Calculated properties

compound & space group & functional & remark & result & lab value \\
\hline
rhombohedral InPb2S6U & R3 & HSE06 & - & calculated Eg^dir 2.04 eV & - \\
MgVBr4 & P2/m & HSE06 & - & calculated Eg^dir 4.34 eV & - \\
Rb6BiSb & P-6m2 & HSE06 & - & calculated Eg^dir 0.58 eV; calculated energy gap including spin-orbit interaction 0.16 eV; calculated min. direct gap (incl. SOC) 0.20 eV & - \\
triclinic C16H12O & P-1 & HSE06 & - & calculated Eg^dir 3.91 eV; calculated energy gap including spin-orbit interaction 3.86 eV & - \\
Fr2ThF6 & P-62m & HSE06 & - & calculated Eg^dir 8.21 eV; calculated energy gap including spin-orbit interaction 7.82 eV; calculated min. direct gap (incl. SOC) 7.82 eV & - \\
tetragonal KMnCl3 (potassium manganese chloride) & P4/mbm & GW (G0W0 from r2SCAN) & - & calculated Eg^dir 6.33 eV; calculated energy gap including spin-orbit interaction 6.28 eV; quasiparticle renormalization factor Z at the VBM 0.73; quasi-particle pole strength at the conduction band bottom 0.82 & - \\
orthorhombic Br3ClMgRb2 & Immm & HSE06 & - & calculated Eg^dir 5.53 eV; calculated energy gap including spin-orbit interaction 5.31 eV & - \\
cubic Cr2F6OV2 & Fd-3m & r2SCAN+U & - & calculated Eg^dir 0.89 eV & - \\
triclinic ClISe & P1 & HSE06 & - & calculated Eg^dir 1.87 eV; calculated energy gap including spin-orbit interaction 1.78 eV; calculated min. direct gap (incl. SOC) 1.87 eV & - \\
orthorhombic FeSi2 (iron disilicide) & Cmce & r2SCAN & - & calculated Eg^dir 1.02 eV & smallest direct gap 0.84 eV (β, 298 K, optical measurements) \\
ZnS2O6F2 & P-3 & HSE06 & - & calculated Eg^dir 8.13 eV; calculated energy gap including spin-orbit interaction 7.37 eV & - \\
AcMo3(BO3)4 & R32 & HSE06 & - & calculated Eg^dir 4.03 eV & - \\
Ni3Ti(PO4)4 & Pm & HSE06 & - & calculated Eg^dir 0.92 eV & - \\
cubic AgCs2I6Y & Fm-3m & HSE06 & - & calculated Eg^dir 3.79 eV; calculated energy gap including spin-orbit interaction 3.41 eV; calculated min. direct gap (incl. SOC) 3.55 eV & - \\
monoclinic Cl6CsFeSb & C2 & HSE06 & - & calculated Eg^dir 3.70 eV; calculated energy gap including spin-orbit interaction 3.54 eV & - \\
Rb2RhTe3O12 & R-3m & HSE06 & - & calculated Eg^dir 1.83 eV & - \\
BaMgO2 & P3121 & HSE06 & - & calculated Eg^dir 4.82 eV; calculated energy gap including spin-orbit interaction 4.70 eV & - \\
hexagonal BaN3ReSr & P6_3/mmc & r2SCAN & - & calculated Eg^dir 2.85 eV; calculated energy gap including spin-orbit interaction 2.73 eV & - \\
monoclinic PmS6Tb3 & P2_1/m & r2SCAN & 4f levels left out & calculated Eg^dir 1.35 eV & - \\
trigonal Br8Cs3KMn2 & P-3m1 & r2SCAN+U+rVV10 & - & calculated Eg^dir 4.21 eV & - \\
orthorhombic InS3Y & Ama2 & r2SCAN+rVV10 & - & calculated Eg^dir 2.43 eV & - \\
tetragonal Cu2NbNdO8Ra2 & P4/mmm & HSE06 & 4f levels left out & calculated Eg^dir 2.93 eV; calculated energy gap including spin-orbit interaction 2.48 eV & - \\
monoclinic AgCO3 & C2/c & HSE06 & - & calculated Eg^dir 1.88 eV & - \\
monoclinic CaTa2O6 (calcium metatantalate) & C2/m & HSE06 & - & calculated Eg^dir 5.87 eV; calculated energy gap including spin-orbit interaction 5.86 eV; calculated min. direct gap (incl. SOC) 5.86 eV & CaTa2O6 (phase not stated): band gap 4.0 eV \\